Calculated properties

RPBE//r²SCAN+rVV10 gives the etch step (*Si)SiF3 + H2O(g) → *SiH + SiF3(OH)(g) (H2O breaking the last Si-Si back bond; once the site has reacted with 2 HF) on Si(110) with a monolayer of H (one on each outermost Si atom) (1.25 nm² surface cell) (remark: not checked against measurements) an adsorption energy before reaction (negative if bound) of 0.01 eV.